Calculated properties

crystal & space group & theory & formation energy [eV/atom] \\
\hline
Ni2SSe & P3m1 & PW91 & -0.28 \\